Task: estimate the r2SCAN+D4 with independent particles and HSE06's gap, where absorption reaches 1 per μm result for rhombohedral antimony(III) telluride [R-3m] (gap: HSE06, wavelength: 589, thickness: 500).
Answer: photon energy at which the absorption coefficient reaches 1 μm⁻¹ 0.64 eV